{"formula": "amorphous InGaZnO4", "case": "In atom (bonded to 6 O; 3.55 Å from the defect) at interstitial H (charge -1; as H on metal; nearest metals Zn at 1.6 Å, Ga at 1.7 Å, Zn at 3.0 Å, Zn at 3.2 Å and Ga at 3.3 Å)", "xc": "HSE06 on r2SCAN geometries", "remark": "such values missed their lab check, which had only other elements; a learned potential made the glass; usually not the lowest form at this charge", "quadrupole coupling C_Q of ¹¹⁵In [MHz]": 248}